Calculated properties

With ωB97M-V//ωB97X-D3(BJ), we obtain for the gas-phase dissociative electron attachment e⁻ + Rh(NH2)(OAc)2 → Rh(NH2)(OAc) + OAc⁻ (remark: not checked against measurements) a 0 K thermochemical threshold energy of -0.09 eV.

With B2GP-PLYP-D3(BJ)//ωB97X-D3(BJ), we obtain for the process SiH2I(g) + e⁻ → SiH2(g) + I⁺(g) + 2e⁻ (remark: not checked against measurements) a 0 K thermochemical threshold energy of 12.61 eV.

Calculations on electron-impact polar dissociation of PCl gas to Cl⁻ + P⁺ with B2GP-PLYP-D3(BJ)//ωB97X-D3(BJ) (remark: not checked against measurements) yield a 0 K thermochemical threshold energy of 10.11 eV.

Calculations on the gas-phase dissociative ionization e⁻ + SiCl4(NHMe2) → SiCl3(NHMe2)⁺ + Cl + 2 e⁻ with B2GP-PLYP-D3(BJ)//ωB97X-D3(BJ) (remark: not checked against measurements) yield a 0 K thermochemical threshold energy of 9.06 eV.

With PBE0-D3(BJ)//ωB97X-D3(BJ), we obtain for the gas-phase dissociative ionization e⁻ + BMe(NH3) → BMe + NH3⁺ + 2 e⁻ (remark: not checked against measurements) a 0 K thermochemical threshold energy of 10.51 eV.

With CCSD(T)//ωB97X-D3(BJ), we obtain for the gas-phase ion-pair formation e⁻ + WOI → WO⁺ + I⁻ + e⁻ (remark: not checked against measurements; some of this molecule's thresholds have a large triples correction) a 0 K thermochemical threshold energy of 7.98 eV.

With ωB97M-V//ωB97X-D3(BJ), we obtain for ion-pair production in the gas phase (e + NCl2 → NCl⁺ + Cl⁻ + e) (remark: not checked against measurements) a 0 K thermochemical threshold energy of 9.19 eV.

With PBE0-D3(BJ)//ωB97X-D3(BJ), we obtain for ion-pair production in the gas phase (e + GeBrI2 → GeBrI⁺ + I⁻ + e) (remark: not checked against measurements) a 0 K thermochemical threshold energy of 7.33 eV.

Calculations on the process TaO(OH)2(g) + e⁻ → Ta(OH)2(g) + O⁺(g) + 2e⁻ with PBE0-D3(BJ)//ωB97X-D3(BJ) (remark: not checked against measurements; a ground state's spin is unsure) yield a 0 K thermochemical threshold energy of 21.63 eV.

With ωB97M-V//ωB97X-D3(BJ), we obtain for the fragmentation of an isolated TiF4(NH3) molecule into TiF4⁻ and NH3 upon electron attachment (remark: not checked against measurements) a 0 K thermochemical threshold energy of -1.01 eV.

Calculations on dissociative ionization of gas-phase YHCl2 by electron impact to give YCl2⁺ + H + 2e⁻ with CCSD(T)//ωB97X-D3(BJ) (remark: not checked against measurements) yield a 0 K thermochemical threshold energy of 9.66 eV.

Calculations on the CH3CF2⁺ + CF3 + 2e⁻ channel in electron ionization of gas-phase CF3CF2CH3 (parent molecule: 1,1,1,2,2-pentafluoropropane) with PBE0-D3(BJ)//ωB97X-D3(BJ) yield a 0 K thermochemical threshold energy of 11.61 eV.

With r2SCAN-D4//ωB97X-D3(BJ), we obtain for the fragmentation of an isolated AsH(SiH3) molecule into AsH⁻ and SiH3 upon electron attachment (remark: not checked against measurements) a 0 K thermochemical threshold energy of 1.47 eV.

With r2SCAN-D4//ωB97X-D3(BJ), we obtain for the electron-induced cleavage of a free GaH2(OH2) molecule into neutral GaH2, the H2O⁺ fragment ion and 2 outgoing electrons (remark: not checked against measurements) a 0 K thermochemical threshold energy of 12.79 eV.

Calculations on the process TeOF3(g) + e⁻ → TeF3(g) + O⁺(g) + 2e⁻ with CCSD(T)//ωB97X-D3(BJ) (remark: not checked against measurements) yield a 0 K thermochemical threshold energy of 16.49 eV.

With ωB97M-V//ωB97X-D3(BJ), we obtain for the Rh(CO)2⁺ + SiH3 + 2e⁻ channel in electron ionization of gas-phase Rh(SiH3)(CO)2 (remark: not checked against measurements; a ground state's spin is unsure) a 0 K thermochemical threshold energy of 10.57 eV.